First-principles data

[DFT-HSE06] orthorhombic HfTiCN in Pmm2, No. 25, on the lattice of TiNbCN: calculated band gap = 0.0 eV
[DFT-r2SCAN] Ta2TiAl9 in Fmmm: electron-phonon coupling constant λ = 0.144, electrons' mean free path at 300 K = 16.79 nm
[HISS] trigonal ordered LiTaSe0.5S1.5 in P3m1, No. 156, +1.5% uniaxial strain along [1-100]: calculated smallest direct gap = 1.696 eV
[MVS] trigonal ordered Ge0.5SiSn0.5C in P3m1, No. 156, +5.4% shear strain between [1-100] and [11-20]: density of states within about 0.2 eV of the Fermi level = 0.108 states/eV per atom
[DFT-PBEsol] BaSrBeAs2 in Cmc21: calculated band gap = 0.0 eV
[vdW-DF3-opt1] rhombohedral TlAsSe2 in R3m, No. 160: calculated band gap = 0.3 eV
[DFT-r2SCAN] orthorhombic Mo4W3Ta in Pmmm, No. 47, +0.75% biaxial strain in the (100) plane: lowest optical phonon at the zone centre (negative if imaginary) = 98.68 cm⁻¹
[DFT-r2SCAN] cubic InLiRb2F6 in Fm-3m, No. 225 (remark: without LO-TO splitting): top optical phonon = 496 cm-1
[DFT-HSE06] orthorhombic Sn4Ni in Fmmm, No. 69: volume = 23 Å³/atom
[SCAN+rVV10] cubic CdBe3Te4 in P-43m, No. 215: calculated smallest direct gap = 2.110 eV
[DFT-PBEsol] tetragonal AuNbHf2 in P4/mmm, No. 123: density of states within about 0.2 eV of the Fermi level = 0.916 states/eV per atom, mean Fermi velocity = 4.208 10⁵ m/s, shear modulus (Hill average) = 38.14 GPa, Young's modulus (Hill average) = 105.4 GPa, elastic constant C11 = 176.2 GPa, elastic constant C12 = 157.3 GPa
[DFT-HSE06] Pt9Al2Sn in P-3m1: calculated band gap = 0.0 eV